Simulation summary

* bixbyite In₂O₃ (Ia3̄), N–Si complex (N(O)–Si(In)), charge +3, spin 1/2, on the In site with 6 O at a mean 2.19 Å, about C1 symmetry, nucleus: O with 1 Si at 1.82 Å and 3 In at 2.20 to 2.33 Å, 2.7 Å from the atom with the most spin: r2SCAN on HSE06 geometries (remark: in a test radical the isotropic part was over 25% off the all-electron value) ¹⁷O A_iso -12.6 MHz, anisotropic ¹⁷O hyperfine coupling constant b (A∥ = a + 2b) -5.02 MHz
* alpha-quartz GeO2 (P3121), vacancy of Ge, charge -1, spin 1/2, about C1 symmetry, nucleus: O with 1 Ge at 1.77 Å, with the most spin: r2SCAN on HSE06 geometries (remark: this charge is never the stable one; in a test radical the isotropic part was over 25% off the all-electron value) ¹⁷O A_iso -93.6 MHz, anisotropic ¹⁷O hyperfine coupling constant b (A∥ = a + 2b) -137 MHz
* α-quartz SiO₂ (P3₂21), Mg–N complex (Mg(Si)–N(O)), charge 0, spin 1/2, about C1 symmetry, nucleus: O with 2 Si at 1.62 to 1.64 Å, 2.71 Å from the atom with the most spin: PBEsol on HSE06 geometries ¹⁷O A_iso -4.47 MHz, anisotropic ¹⁷O hyperfine coupling constant b (A∥ = a + 2b) -1.45 MHz, eQV_zz/h at the ¹⁷O nucleus -5.59 MHz, Voronoi spin population of the atom 0.008 electrons
* zircon-type HfSiO₄, vacancy–vacancy complex (Va(O)–Va(O)), charge +1, spin 1/2, about C2v symmetry, nucleus: O with 1 Si at 1.63 Å and 2 Hf at 2.03 to 2.28 Å, 5.48 Å from the atom with the most spin, mean of 2 alike: hybrid DFT (HSE06) ¹⁷O A_iso -6.33 MHz, anisotropic ¹⁷O hyperfine coupling constant b (A∥ = a + 2b) -0.49 MHz, eQV_zz/h at the ¹⁷O nucleus -3.11 MHz, electric field gradient asymmetry parameter 0.74, Voronoi spin population of the atom 0.003 electrons, integrated s spin density inside the atomic PAW sphere 0.001 electrons
* monoclinic HfO₂ (P2₁/c), La–vacancy complex (La(Hf)–Va(O)), charge +2, spin 1/2, on the O site with 3 Hf at a mean 2.08 Å, about C1 symmetry, nucleus: O with 3 Hf at 2.13 to 2.59 Å and 1 O at 2.39 Å, with the most spin: r2SCAN on HSE06 geometries (remark: in a test radical the isotropic part was over 25% off the all-electron value) ¹⁷O A_iso -83.4 MHz, anisotropic ¹⁷O hyperfine coupling constant b (A∥ = a + 2b) -97.7 MHz
* monoclinic Ga₂O₃, substitutional Mn on the Ga site, charge +1, spin 3/2, on the Ga site with 6 O at a mean 2.00 Å, about Cs symmetry, nucleus: O with 3 Ga at 1.89 to 2.13 Å and 1 Mn at 1.92 Å, 1.92 Å from the atom with the most spin: r2SCAN on HSE06 geometries (remark: in a test radical the isotropic part was over 25% off the all-electron value) ¹⁷O A_iso -0.17 MHz, anisotropic ¹⁷O hyperfine coupling constant b (A∥ = a + 2b) 2.31 MHz
* InGaZnO₄ (P2/m), Si–vacancy complex (Si(Ga)–Va(Ga)), Ga and Zn ordered in rows, charge -1, spin 1/2, about C1 symmetry, nucleus: O with 3 In at 2.09 to 2.11 Å, 3.17 Å from the atom with the most spin: PBEsol on HSE06 geometries (remark: this charge is never the stable one) ¹⁷O A_iso -6.21 MHz, anisotropic ¹⁷O hyperfine coupling constant b (A∥ = a + 2b) -10.1 MHz, eQV_zz/h at the ¹⁷O nucleus 2.27 MHz, Voronoi spin population of the atom 0.067 electrons
* bixbyite Y₂O₃, substitutional F on the O site, charge 0, spin 1/2, about C1 symmetry, nucleus: O with 4 Y at 2.22 to 2.29 Å, 2.22 Å from the atom with the most spin: PBEsol on HSE06 geometries (remark: this charge is never the stable one) ¹⁷O A_iso -11.4 MHz, anisotropic ¹⁷O hyperfine coupling constant b (A∥ = a + 2b) -2.32 MHz, eQV_zz/h at the ¹⁷O nucleus -0.96 MHz, Voronoi spin population of the atom 0.051 electrons
* wurtzite ZnO (P63mc), Al on Zn's site next to a vacancy of Zn, charge +1, spin 1, about Cs symmetry, nucleus: O with 3 Zn at 1.89 to 1.91 Å, 3.47 Å from the atom with the most spin: DD-PBE0 on HSE06 geometries ¹⁷O A_iso -4.89 MHz, anisotropic ¹⁷O hyperfine coupling constant b (A∥ = a + 2b) -4.30 MHz, eQV_zz/h at the ¹⁷O nucleus 2.56 MHz, Voronoi spin population of the atom 0.054 electrons
* monoclinic ZrO₂ (P2₁/c), O self-interstitial, charge +1, spin 1/2, about C1 symmetry, nucleus: O with 3 Zr at 2.06 to 2.15 Å and 1 O at 2.32 Å, 2.32 Å from the atom with the most spin: hybrid DFT (HSE06) (remark: this charge is never the stable one) ¹⁷O A_iso -22.3 MHz, anisotropic ¹⁷O hyperfine coupling constant b (A∥ = a + 2b) -17.0 MHz, eQV_zz/h at the ¹⁷O nucleus 1.07 MHz, electric field gradient asymmetry parameter 0.45, Voronoi spin population of the atom 0.097 electrons, integrated s spin density inside the atomic PAW sphere 0.003 electrons
* ordered Hf₀.₅Zr₀.₅O₂ (Pc), vacant Hf site, polar orthorhombic phase, Hf and Zr in alternate (001) planes, charge -1, spin 1/2, about C1 symmetry, nucleus: O with 1 O at 1.32 Å and 1 Zr at 2.42 Å, part of the defect and with the most spin: r2SCAN on HSE06 geometries (remark: the state is in doubt; in a test radical the isotropic part was over 25% off the all-electron value) ¹⁷O A_iso -83.0 MHz, anisotropic ¹⁷O hyperfine coupling constant b (A∥ = a + 2b) -101 MHz
* alpha-Al2O3 (R-3c), Zr on Al's site, charge -1, spin 1, about C3 symmetry, nucleus: O with 3 Al at 1.78 to 1.91 Å and 1 Zr at 2.12 Å, 2.12 Å from the atom with the most spin, mean of 3 alike: DD-PBE0 on HSE06 geometries ¹⁷O A_iso 1.29 MHz, anisotropic ¹⁷O hyperfine coupling constant b (A∥ = a + 2b) 2.07 MHz, eQV_zz/h at the ¹⁷O nucleus 2.48 MHz, Voronoi spin population of the atom 0.101 electrons